HSE06 predicts that Cu$_{2}$HgSiSeS$_{3}$(110) surface (Cm, No. 8) (top layer half a layer of Hg, then S, from the bulk band edges) has an ionization potential (IP) of 5.62 eV. r2SCAN predicts that cubic KSF(111) surface (top layer K, then 3 F, from the bulk band edges) has an ionization potential (IP) of 8.33 eV. r2SCAN+rVV10 gives the (101) surface plane of silver copper indium telluride (AgCuIn$_{2}$Te$_{4}$) (I$\bar{4}$, No. 82) (top layer Ag, then Te, from the bulk band edges) an ionization potential (IP) of 4.97 eV. r2SCAN gives the (10$\bar{1}$) surface plane of molybdenum manganese phosphide (MoMn$_{2}$P$_{12}$) (C2/c, No. 15) (top layer P, then 3 P, from the bulk band edges) an ionization potential (IP) of 5.39 eV.